Computed values

formula	space group	case	method	remark	result	experimental value
SSe5Ti3	#8	-	LDA	-	near-Fermi-level density of states (DOS, window half-width ≈ 0.2 eV) 0.294 states/eV per atom	-
Al3BiGaP3	#160	-	HISS+SOC	-	C13 41.22 GPa; C33 160.6 GPa; C44 42.65 GPa; Poisson's ratio (Hill) 0.253; isotropic aggregate V_P 5.879 km s⁻¹; polycrystalline transverse sound velocity 3.379 km s⁻¹	-
C4F6	R-3m	at 3 GPa	rVV10	doubtful	effective mass of electrons 3.64 m₀	-
Heusler InNi2U	-	+1.2% biaxial strain in the (001) plane	r2SCAN	-	V/N 16.8 Å³/atom	-
Br6Ge2Pb	#12	-	r²SCAN+rVV10	-	length of lattice vector a 17.25 angstrom; cell parameter along the b axis 4.109 angstrom; c-axis lattice parameter 8.087 angstrom; mass density 4.891 g/cm^3; average nearest-neighbor distance 2.824 angstrom; angle β between the conventional lattice vectors a and c 99.84 degrees	-
C4HfSiTa2	#160	-	r²SCAN-L	doubtful: it includes the strain energy of another functional's geometry	enthalpy of formation -0.38 eV/atom	-
Ba4Al6O12Se	I-43m	-	r2SCAN	-	enthalpy of formation -3.30 eV/atom	-
Fe2GeMn4Si	#115	-	PBEsol	doubtful	V/N 10.9 Å³/atom	-
As4Zr5	#193	on the lattice of Zr5Sb4	PBEsol	-	near-Fermi-level density of states (DOS, window half-width ≈ 0.4 eV) 0.626 states/eV per atom	-
Nb	#227	-	TPSS	-	computed band gap 0.00 eV	Nb (Im-3m): band gap 0 eV (a metal, no gap)
Mo4Pd3Pt	#42	-	AM05	-	near-Fermi-level density of states (DOS, window half-width ≈ 0.2 eV) 0.841 states/eV per atom	-
CrHf2Mn	#225	-	SCAN	-	near-Fermi-level density of states (DOS, window half-width ≈ 0.2 eV) 0.632 states/eV per atom; mean magnitude of the group velocity on the Fermi surface 3.595 10⁵ m/s; spin polarization near E_F -68.12 %; maximum atom-resolved spin moment 2.806 Bohr magnetons	-